Simulation summary

formula; symmetry; case; method; electron affinity (EA) [eV]
SnPtSe4; C2/m; 2D sheet, 2 ML; PBE+D3(BJ); 4.8